Computed values

Compound & Case & Functional & Remark & Bond length Ru-H [Å] & Shortest bond length Ru-Ru [Å] & Longest bond length Ru-Ru [Å] & Bond length Ru-Si (to the adsorbate) [Å] \\
\hline
Ru(0001) surface with a 1/4 ML p(2×2) oxygen adlayer in hcp hollow sites & surface Ru atom (bonded to H and 9 Ru, and to Si of the adsorbate; 1.2 Å below the adsorbate-free surface's top heavy atom) beside reacted SiH4 (split into SiH2 (on Ru) and 2 × H (on Ru)), adsorbed at an areal density of 0.99/nm² & r²SCAN+rVV10 & other products may be lower & 1.70 & 2.61 & 2.77 & 2.35 \\